According to HSE06, HfGe5N8 (R-3m, #166) has a computed widest gap near the Fermi level of 2.302 eV and a computed gap between filled and empty levels of 2.302 eV.

At the PET-MAD-S 1.6 (machine-learned potential) level, the (10-11) surface of Nb6Cu7 (R-3m) (4.2 Å film) shows a surface energy of 2.3 J/m².

At the HISS level, the (100) surface of LaNiGe3 (I4mm) (8.7 Å film) (remark: doubtful: it includes the strain energy of another functional's geometry) shows a surface energy of 0.9 J/m².

According to PBEsol, the strontium scandium silver telluride SrScAgTe3 (P21/m, #11) (remark: without LO-TO splitting) has a highest zone-center phonon frequency of 228 cm⁻¹.

At the r²SCAN level, intermetallic BaPd4Bi2 (P42/mnm, #136) shows a lattice constant a of 8.655 Å and a lattice constant c of 4.189 Å.

At the PBEsol level, an intermetallic Ba3MgAg2(110) slab (P4/mmm, #123) (t_film = 11.4 Å) shows a surface energy of 0.4 J/m².

At the HSE06 level, a Hg3STe2(100) slab (I-4m2, #119) (t_film = 8.9 Å) shows an ionization potential of 5.5 eV.

According to HISS, an intermetallic RhNi2Al3(110) slab (P4/mmm, #123) (t_film = 12.3 Å) has a work function of 4.9 eV.

At the AM05 level, the (11-20) surface of titanium indium nitride Ti2In2N (R-3m, #166) (t_film = 9.4 Å) (remark: doubtful: it includes the strain energy of another functional's geometry) shows a surface energy of 1.5 J/m².

At the SevenNet-l3i5 (machine-learned potential) level, the sodium actinium lead selenide NaAcPb2Se4 (I-4m2, #119) shows a bulk modulus of 39 GPa.

According to PBEsol, Ni_S^{0} in AgNiSO4F (P-1, #2) (supercell of 32 atoms) has a net spin moment of the cell of 4 μB and a largest spin moment on one atom of 1.615 μB.

According to r²SCAN+D3(BJ)-ATM, a neutral Ca vacancy in CaAuBi (Cmc21) (24-atom cell) (remark: doubtful: the average over energy may be far from the value at the Fermi level itself, and can even change the other way) has a density of states within about 0.4 eV of the Fermi level of 0.235 states/eV per atom.

According to PBEsol, Sn_Si in ZrSiP2 (Pm, #6) (14.3% Sn substitution) has a density of states within about 0.4 eV of the Fermi level of 0.087 states/eV per atom.

According to PBEsol, Si substituting for Bi in Cu2BiO4 (C2/c) (1 in 4) (remark: doubtful: it relaxed to a cell whose proportions differ from the given one's by over 8%) has a substitution energy of -1.9 eV.

At the PBEsol level, a (101) film of lanthanum tantalum nitride La3Ta2N6 (thickness: approx. 12 Å) shows a work function of 2.7 eV.

At the r²SCAN+SOC level, the (101) surface of titanium antimonide Ti3Sb (I4/mcm, #140) (t_film = 11.6 Å) shows a work function of 3.7 eV.

According to GFN1-xTB (tight binding), Bi_Si (site 5 of 7) in Si11C (Pmm2, #25) (1-in-44 replacement) has a computed gap between filled and empty levels of 0.000 eV.

According to SevenNet-l3i5 (machine-learned potential), SrMg2O3 (Immm) has a volume of 13 Å³ per atom.

At the HISS+SOC level, the (110) surface of CdSiN2 (I-42d) (10.1 Å film) shows an electron affinity of 3.3 eV.

According to r²SCAN, an intermetallic V5Pt4Ni(101) slab (P4/mmm, #123) (t_film = 5.3 Å) has a computed band gap of 0.0 eV.

According to r²SCAN, Ag_Cd in ordered Cd0.25Hg0.75S0.25Te0.75 (Pmm2, #25) (1-in-4 replacement) has a substitution energy of 1.4 eV.

At the r²SCAN level, the cesium palladium telluride Cs2PdTe2 (Immm, #71) shows a computed band gap of 1.0 eV.

At the HSE12s level, Cd_Zn (site 1 of 4) in ordered Mg0.125Zn0.875O (C2/m, #12) (1-in-21 replacement) shows a computed widest gap near the Fermi level of 3.281 eV and a computed gap between filled and empty levels of 3.281 eV.

According to LDA, the nickel palladium silicide Ni5PdSi3 (Amm2, #38) has a density of states within about 0.4 eV of the Fermi level of 0.358 states/eV per atom.

According to HSE06, intermetallic Rh2ZnIn5 (P42/m, #84) has a computed band gap of 0.0 eV.

At the HSE12s level, the (001) surface of Sc2ZrN3 (Immm) (19.1 Å film) shows a density of states within about 0.2 eV of the Fermi level of 0.238 states/eV per atom.

At the SevenNet-0 (machine-learned potential) level, Lu_La in barium lanthanum ruthenium oxide BaLa2RuO6 (R-3, #148) (1-in-8 replacement) shows a substitution energy of -0.2 eV.

At the LDA level, a sheet of FeC6Sn2N6 (P-3, #147) (1-layer-thick film) (remark: doubtful) shows a hole mass (harmonic mean over directions) of 2.864 m_e.

According to BEEF-vdW, SnGe11 (P-4m2) has a computed gap between filled and empty levels of 0.000 eV.

At the PBEsol level, Ni_Pt (next to 8 Pt and 4 V) in intermetallic TiVPt6 (P4/mmm, #123) (1-in-24 replacement) shows a density of states within about 0.4 eV of the Fermi level of 0.876 states/eV per atom, a spin polarisation near the Fermi level of 52.61 %, a net spin moment of the cell of 5.185 μB and a largest spin moment on one atom of 1.328 μB.

At the r²SCAN level, Hf substituting for Ti (6-fold site) in Ti3VTe6 (R-3) (1 in 12) (remark: doubtful: the cell isn't fully relaxed) shows a density of states within about 0.4 eV of the Fermi level of 0.553 states/eV per atom, a spin polarisation near the Fermi level of 62.66 %, a net spin moment of the cell of 19.88 μB and a largest spin moment on one atom of 2.539 μB.

At the BEEF-vdW level, the zirconium titanium tungsten carbide ZrTi2WC4 (C2/m, #12) shows a computed band gap of 0.0 eV.